DFT results

formula & symmetry & case & functional & remark & result \\
\hline
gas-phase dissociation InMe2(nPr) → InMe(nPr) + CH3 & - & - & r2SCAN-D4//ωB97X-D3(BJ) & not checked against measurements & BDE at 0 K 2.41 eV \\
alpha-Al$_{2}$O$_{3}$ & - & C$_{O}$-N$_{O}$ pair, charge +2, spin 1/2, about C1 symmetry, nucleus: N with 1 C at 1.41 Å and 4 Al at 1.92 to 2.25 Å, part of the defect, 1.41 Å from the atom with the most spin & DFT-HSE06 & - & p-orbital spin population in the atom's PAW sphere 0.083 electrons \\
reaction IrO$_{2}$H(g) + e⁻ → Ir(O)H(g) + O⁻(g) & - & - & ωB97M-V//ωB97X-D3(BJ) & not checked against measurements; unsure, as CCSD(T) disagrees & minimum energy thermochemically required for the reaction at 0 K 4.19 eV \\
TiSi$_{2}$ & Fddd & randomly distributed substitutional B on Si sites, 6.2 defects per 100 lattice sites, i.e. 9% of the Si sublattice & LDA on PBEsol geometries & - & Fermi-level DOS per atom 0.42 states/(eV atom) \\
an O vacancy with added S near the interface of amorphous Al2O3 on amorphous InGaZnO4 & - & 6.4 Å into the amorphous InGaZnO4 from interface 1 & DFT-r2SCAN & one site in one model; the defect moves or rebonds away from this site; a lower structure may be missing; its depth differs with its charge; not checked against measurements & passivation reaction energy (negative if exothermic) exchanging atoms with orthorhombic S8 (Fermi level at mid-gap of amorphous InGaZnO4) 1.30 eV; reaction energy of defect + H$_{2}$S → passivated defect + H$_{2}$ (negative if exothermic), Fermi level at mid-gap of amorphous InGaZnO$_{4}$ 1.58 eV \\
unsupported (011) nanosheet comprising 8 cationic layers of m-HfO$_{2}$ (P21/c) & - & clean film held at +3% biaxial lattice strain & r2SCAN+rVV10 & this method missed its lab check & percent change in the distance between cation planes 1 and 2 with respect to the bulk (counting inward from each surface and averaging the two) -21.8 %; percent change in the distance between cation planes 2 and 3 with respect to the bulk (counting inward from each surface and averaging the two) 8.0 %; percent change in the distance between cation planes 3 and 4 with respect to the bulk (counting inward from each surface and averaging the two) -4.7 %; percent change in the distance between cation planes 4 and 5 with respect to the bulk (counting inward from each surface and averaging the two) 2.5 % \\
amorphous InGaZnO_x (In/Ga/Zn molar ratio 1/1/4) & - & Zn atom (bonded to 4 O; 3.82 Å from the defect) at interstitial H (charge -1; as a hydroxyl; nearest metals Ga at 2.5 Å, Zn at 2.7 Å, In at 2.8 Å, Ga at 3.4 Å and Zn at 3.6 Å) & DFT-r2SCAN & not checked against measurements; a learned potential made the glass; metals trap two of the electrons, and in HSE06 such forms are almost never as stable as charge +1; includes a lasting rearrangement of the glass; without the cell's charged background, about 0.2 eV higher per unit of positive charge; with the core hole its sign may differ & initial-state contribution to the Zn 1s binding energy shift from the average over Zn atoms in the defect-free film 0.94 eV; initial-state chemical shift of the Zn 1s XPS binding energy from the same atom's defect-free value 0.27 eV \\
electron-impact fragmentation of CH$_{3}$CF$_{2}$CH$_{3}$ gas into the positive ion CH$_{3}$CF$_{2}$⁺ and the negative ion CH$_{3}$⁻ & - & parent molecule: 2,2-difluoropropane & ωB97M-V//ωB97X-D3(BJ) & not checked against measurements & minimum energy thermochemically required for the reaction at 0 K 11.66 eV \\